{"compound": "Ba4PdTe3", "space_group": "Im-3m, no. 229", "method": "derived from perturbation theory for the dielectric response (r2SCAN)", "largest principal refractive index": 3.36, "mean Born charge of Pd [e]": -2.22}
{"compound": "ErMgGa3", "space_group": "I-4m2, no. 119", "method": "r²SCAN", "formation energy [eV per atom]": -0.4}
{"compound": "NaAcTi2O6", "space_group": "Amm2, no. 38", "method": "rev-vdW-DF2", "net magnetic moment [μB per atom]": 0.0}
{"compound": "LuCuS2", "space_group": "Pnma, no. 62", "method": "r2SCAN+D4", "holes' least distance to the next band, among the states near their edge [eV]": 0.01, "hole mass in the lightest direction [mₑ]": 0.75, "hole mass in the heaviest direction [mₑ]": 1.67, "holes' distance to the next band at their edge [eV]": 0.08, "limited density-of-states mass of the electrons [mₑ]": 1.55}
{"compound": "cubic Laves phase CaRh2", "method": "anisotropic Eliashberg theory in PBEsol", "superconducting temperature by anisotropic Eliashberg theory [K]": 16.0, "lab value": "superconducting temperature = 6.4 K (C15)"}
{"compound": "CsInO2", "space_group": "I-42d, no. 122", "method": "HSE", "computed band gap [eV]": 3.4}
{"compound": "SrNi4Si", "space_group": "P-6m2", "method": "r²SCAN", "volume [Å³ per atom]": 14}
{"compound": "ScPd5H3", "space_group": "Amm2, no. 38", "method": "GGA-PBEsol", "volume [Å³ per atom]": 11}